Computed values

Y3Sb2P (Immm) by GGA-PBEsol => average distance from P to its 6 nearest neighbors 2.881 Å
Ni8Hf2As3P (Amm2) by r²SCAN => average distance from P to its 6 nearest neighbors 2.248 Å